DFT results

Formula & Symmetry & System & Functional & Cubic anharmonic force as a percentage of the harmonic force at classical thermal displacements & Percent 4-phonon contribution to τ⁻¹ of heat-carrying phonons & Percentage of κ_lat carried by phonon coherences \\
\hline
MoPO₄ & Cmcm, #63 & at 600 K & r²SCAN+U & 18 & 10 & 3 \\
La₃AlS₆ & Cmc2₁, #36 & at 600 K & r²SCAN+rVV10 & 26 & 8 & 13 \\